Simulation summary

Task: estimate the HISS+SOC result for the (10-10) surface of alpha-UO3 (P-3m1, trigonal) (19.5 Å film).
Answer: electron affinity (EA) 5.6 eV

Q: What does DFT (LDA) give for the (11-20) surface of InGa4N2As3 (R3m, rhombohedral) (3.7 Å film)?
A: The electron affinity (EA) is 3.8 eV.

Q: What does DFT-PBEsol give for the (110) surface of Fr3IrF6 (Fm-3m) (13.6 Å film) (remark: doubtful: the cells may differ in a second way, such as a distortion that only some of them made, so their differences needn't come from the stated change)?
A: The electron affinity (EA) is 1.7 eV.

Task: estimate the DFT-HSE06 result for the (010) surface of MgY2Te4 (C2/m, monoclinic) (6.4 Å film).
Answer: electron affinity (EA) 3.5 eV

Task: estimate the rVV10 result for a two-dimensional structure of ordered Hf0.6Zr0.4S0.8Se1.2 (Cm, monoclinic) (2 layers).
Answer: electron affinity (EA) 5.3 eV

Q: What does HSE06+D3 give for a sheet of GaSBr (Pmn21) (3 layers)?
A: The electron affinity (EA) is 4.0 eV.

Q: What does DFT (LDA) give for a two-dimensional structure of ZrMoSe4 (Cm, monoclinic) (1 layer)?
A: The electron affinity (EA) is 5.7 eV.

Q: What does DFT-r2SCAN give for Br_O (site 1 of 3) in a sheet of AsO2 (1 in 16) (remark: doubtful)?
A: The electron affinity (EA) is 5.8 eV.